Crystal & Symmetry & Functional & Lowest ω$_{opt}$(Γ) (< 0 if imaginary) [1/cm] \\
\hline
Sn$_{2}$GeSi$_{5}$ & P$\bar{4}$2m & GGA-PBEsol & 66.35 \\
MgZrAuAg & F$\bar{4}$3m & HSE06 & 81.88 \\